Calculated properties

Task: estimate the HSE06 result for BeCsI4Rb (P2_1/m).
Answer: calculated electronic band gap 5.0 eV

Task: estimate the r²SCAN result for AlBa2Ge2Li (Ibam).
Answer: ΔE_f -0.6 eV/atom

Task: estimate the r²SCAN result for IrNi2 (C2/m).
Answer: elastic stiffness constant C11 410 GPa, elastic stiffness constant C12 168 GPa, elastic stiffness constant C13 135 GPa, elastic stiffness constant C22 410 GPa, elastic stiffness constant C23 198 GPa and elastic stiffness constant C33 393 GPa

Q: What does r²SCAN give for B6La4O15 (C2/c)?
A: The ΔE_f is -3.2 eV/atom.

Q: What does r²SCAN give for AlGa5La12 (Immm)?
A: The magnetic moment is 0.1 μ_B/atom.

Task: estimate the r²SCAN result for GePt3Si4Y2 (P-4m2).
Answer: closest Pt–Si contact distance 2.35 Å, closest Ge–Si contact distance 2.50 Å and closest Y–Si contact distance 3.20 Å

Task: estimate the r2SCAN shifted to the HSE06 gap result for AsMoNaO6 (Pca2_1).
Answer: n (E ∥ a, λ = 589 nm) 1.93, refractive index n_b at 589 nm 1.89 and refractive index along the c axis at 589 nm 2.00

Task: estimate the r²SCAN result for Li2Se6UV2 (C2/m).
Answer: spontaneous magnetization 0.29 T and spin polarization of the density of states at the Fermi level 100 %

Q: What does r2SCAN+rVV10 give for PtS4Sb (C2/m)?
A: The main component V_zz of the EFG tensor at Sb is 6.72 ×10²¹ V/m², the EFG asymmetry parameter η at the Sb site is 0.47, the Sb quadrupolar coupling constant C_Q (absolute value) is 88.2 MHz and the Sb NQR frequency ν_NQR (highest line) is 25.5 MHz.

Task: estimate the r²SCAN result for F2OTe (P2_1).
Answer: occupation n_2p per F atom 5.6 and barycentre of the filled part of the F 2p band referenced to the valence band edge E_v -2.67 eV

Q: What does r²SCAN give for Na4OBr2 (I4/mmm)?
A: The mean Bader charge on sodium atoms is 0.86 e, the mean Bader charge on oxygen atoms is -1.61 e and the mean Bader charge on bromine atoms is -0.90 e.

Task: estimate the r2SCAN+U shifted to the HSE06 gap result for Mn2O8Sr3 (R-3m).
Answer: ordinary refractive index at 589 nm 2.06 and refractive index along the c axis at 589 nm 2.09